Simulation summary

At the r2SCAN+rVV10 level, the etch step (*Ge)GeI3 → *GeI + GeI2(g) (GeI2 leaving) on Ge(111), with one H on each top Ge atom (1.25 nm² cell) shows a new Ge-I bond length in the product of 2.57 Å.